Computed values

[HSE06] tetragonal praseodymium oxytelluride (I4/mmm, No. 139), hole-type charge carriers: (PF/τ)_max (300 K) = 38 ×10¹⁰ W/(m K² s), (PF/τ)_max (600 K) = 87 ×10¹⁰ W/(m K² s), (PF/τ)_max (900 K) = 130 ×10¹⁰ W/(m K² s)